At the rev-vdW-DF2 level, Nb₂PbO₂F₈ (space group P-1) shows a harmonic mean of the directional hole effective masses of 1.768 mₑ.

According to HSE06, Ta6Pd7 (space group R-3m) has a computed band gap of 0.0 eV.